First-principles data

A (130)-oriented surface of Hf4SiC2 in Cmcm, orthorhombic was studied in r2SCAN+rVV10, where its workfunction equals 4.0 eV. ZnAlSbTe in Pmn21, orthorhombic was studied in r2SCAN+rVV10, where its static dielectric constant for point-charge screening equals 11.1. Ca4Sb2Te in I-42d was studied in HSE06, where its calculated smallest direct band-gap energy Eg,dir equals 2.08 eV and its bandgap calculated with spin–orbit coupling (SOC) equals 1.66 eV. Within r2SCAN+rVV10, chalcopyrite copper gallium diselenide is found to have a {001} Wulff area fraction of 0.0 %. A (001)-oriented surface of Zr2Be2Zn in Cmmm, orthorhombic (slab: large) was studied in BEEF-vdW, on RPBE's structures, where its adsorption energy ΔE_H calculated with the BEEF-vdW functional equals -1.11 eV. The Cl_i defect in PbSnTe2 in R-3m, rhombohedral was studied in the study of a defect (r2SCAN+rVV10, against HSE06's band edges), where its energy of formation of the defect with the Fermi energy at the gap centre, in the growth limit that favours it equals 1.82 eV and its interstitial E_f at EF = Eg/2 (elemental chemical potential) equals 0.08 eV. Cu2HgGeTe3S in Cm, monoclinic was studied in HSE06, where its calculated bandgap equals 0.4 eV. Within r2SCAN, without spin-orbit coupling, over all directions, 2H delafossite copper aluminum oxide is found to have a conduction-band effective mass of 0.75 m_0. Within r2SCAN, the V_N^× defect in In2GaN3 in Cmc21, orthorhombic is found to have a ΔM_tot per vacancy of 0.00 μ_B. Within r2SCAN+rVV10, the V_Se^× defect in ordered Mg0.5Hg0.5Se in I-42d, tetragonal (selenium chemical potential at its upper limit) is found to have a defect formation enthalpy ΔHf of 2.3 eV. A (010)-oriented surface of Sc2Nb3Ge3 in Amm2, orthorhombic was studied in r2SCAN+rVV10, where its specific surface energy equals 2.0 J/m^2. Al2CS in P-3m1, trigonal was studied in HSE06, where its calculated smallest direct band-gap energy Eg,dir equals 4.13 eV, its mass density equals 2.45 g cm⁻³ and its energy above the convex hull of competing phases equals -39 meV per atom.